hexagonal yttrium oxide in P3̄m1 was studied in PBEsol, where its relative energy E_rel (reference: Ia3̄ structure) equals 48.03 meV/atom.
indium oxide (In₂O₃) in C2/m was studied in PBE (remark: doubtful: it includes the strain energy of another functional's geometry), where its relative energy E_rel (reference: Ia3̄ structure) equals 107.6 meV/atom.